[r2SCAN+rVV10] fluorinated MgO(111) with 13.1 bridging fluorine atoms per nm², after uptake of 8.7 HF per nm², surface area of 0.92 nm² per cell (remark: a rebuilt layer, which a real surface needn't reach): vacuum level shift relative to the unmodified surface, referenced to the electrostatic potential deep in the slab = -1.39 eV